LaRuSi₂(130) slab in Cmcm, #63
functional: r2SCAN
workfunction: 4.13 eV

YNi₂Si₂(112) slab in I4/mmm, #139, without spin polarization
functional: r2SCAN
workfunction: 4.30 eV

ordered Sc₀.₁Al₀.₉N in P3m1, #156, neutral vacancy on the nitrogen sublattice
functional: r2SCAN
vacancy-induced change in total magnetic moment: 1 μ_B

ilmenite-type sodium metabismuthate
functional: r2SCANh
computed lowest direct bandgap: 2.69 eV
theoretical density: 6.57 g cm⁻³
lab value: density 6.5 g/cm³ (given as relative density)